lanthanum tritelluride (LaTe3) [Cmcm] by r2SCAN+rVV10 => ε_2 at 3 eV excluding the intraband (Drude) term 5.8, ε_2 at 5 eV excluding the intraband (Drude) term 8.7
Hf3Bi [Cmcm] by r2SCAN meta-GGA => ε_2 at 0.5 eV excluding the intraband (Drude) term 51, ε_2 at 0.75 eV excluding the intraband (Drude) term 37, ε_2 at 1 eV excluding the intraband (Drude) term 32, ε_2 at 1.25 eV excluding the intraband (Drude) term 27, ε_2 at 1.5 eV excluding the intraband (Drude) term 24, ε_2 at 2 eV excluding the intraband (Drude) term 22
Zr4Rh7Ga6 [Im-3m] by r2SCAN meta-GGA => ε_2 at 0.5 eV excluding the intraband (Drude) term 44, ε_2 at 0.75 eV excluding the intraband (Drude) term 23, ε_2 at 1 eV excluding the intraband (Drude) term 24, ε_2 at 1.25 eV excluding the intraband (Drude) term 23, ε_2 at 1.5 eV excluding the intraband (Drude) term 29, ε_2 at 2 eV excluding the intraband (Drude) term 25
BaRu2Si2 [I4/mmm] by r2SCAN meta-GGA => ε_2 at 0.5 eV excluding the intraband (Drude) term 28, ε_2 at 0.75 eV excluding the intraband (Drude) term 19, ε_2 at 1 eV excluding the intraband (Drude) term 14, ε_2 at 1.25 eV excluding the intraband (Drude) term 9.4, ε_2 at 1.5 eV excluding the intraband (Drude) term 11, ε_2 at 2 eV excluding the intraband (Drude) term 13
TiZnGa2 [P4/mmm] by r2SCAN meta-GGA => ε_2 at 3 eV excluding the intraband (Drude) term 15, ε_2 at 5 eV excluding the intraband (Drude) term 16
VGe [P213] by r2SCAN meta-GGA => ε_2 at 3 eV excluding the intraband (Drude) term 15, ε_2 at 5 eV excluding the intraband (Drude) term 15
KHg2F6 [C2/m] by r2SCAN+rVV10 => ε_2 at 3 eV excluding the intraband (Drude) term 0.17, ε_2 at 5 eV excluding the intraband (Drude) term 0.54
Sc6SbSe2S3 [C2/m] by r2SCAN meta-GGA => ε_2 at 0.5 eV excluding the intraband (Drude) term 57, ε_2 at 0.75 eV excluding the intraband (Drude) term 19, ε_2 at 1 eV excluding the intraband (Drude) term 9.1, ε_2 at 1.25 eV excluding the intraband (Drude) term 16, ε_2 at 1.5 eV excluding the intraband (Drude) term 16, ε_2 at 2 eV excluding the intraband (Drude) term 7.6
CrFe3 [Fm-3m] by r2SCAN meta-GGA => ε_2 at 0.5 eV excluding the intraband (Drude) term 119, ε_2 at 0.75 eV excluding the intraband (Drude) term 50, ε_2 at 1 eV excluding the intraband (Drude) term 32, ε_2 at 1.25 eV excluding the intraband (Drude) term 31, ε_2 at 1.5 eV excluding the intraband (Drude) term 33, ε_2 at 2 eV excluding the intraband (Drude) term 30
Ta6WRh [I4/mmm] by r2SCAN meta-GGA => ε_2 at 3 eV excluding the intraband (Drude) term 19, ε_2 at 5 eV excluding the intraband (Drude) term 13
SrMg3Cu2 [P6/mmm] by r2SCAN meta-GGA => ε_2 at 3 eV excluding the intraband (Drude) term 4.4, ε_2 at 5 eV excluding the intraband (Drude) term 2.4
Sr2Rh2Zn [Immm] by r2SCAN meta-GGA => ε_2 at 0.5 eV excluding the intraband (Drude) term 44, ε_2 at 0.75 eV excluding the intraband (Drude) term 23, ε_2 at 1 eV excluding the intraband (Drude) term 17, ε_2 at 1.25 eV excluding the intraband (Drude) term 22, ε_2 at 1.5 eV excluding the intraband (Drude) term 15, ε_2 at 2 eV excluding the intraband (Drude) term 13
Ag2PtIn [P4/mmm] by r2SCAN meta-GGA => ε_2 at 3 eV excluding the intraband (Drude) term 9.4, ε_2 at 5 eV excluding the intraband (Drude) term 5.0
Ca3Ag3Zn8 [Immm] by r2SCAN meta-GGA => ε_2 at 0.5 eV excluding the intraband (Drude) term 96, ε_2 at 0.75 eV excluding the intraband (Drude) term 57, ε_2 at 1 eV excluding the intraband (Drude) term 48, ε_2 at 1.25 eV excluding the intraband (Drude) term 38, ε_2 at 1.5 eV excluding the intraband (Drude) term 29, ε_2 at 2 eV excluding the intraband (Drude) term 13
Sr4PtAg3 [Pmm2] by r2SCAN meta-GGA => ε_2 at 0.5 eV excluding the intraband (Drude) term 29, ε_2 at 0.75 eV excluding the intraband (Drude) term 22, ε_2 at 1 eV excluding the intraband (Drude) term 18, ε_2 at 1.25 eV excluding the intraband (Drude) term 15, ε_2 at 1.5 eV excluding the intraband (Drude) term 14, ε_2 at 2 eV excluding the intraband (Drude) term 11
VW4Cr [P4/mmm] by r2SCAN meta-GGA => ε_2 at 3 eV excluding the intraband (Drude) term 21, ε_2 at 5 eV excluding the intraband (Drude) term 22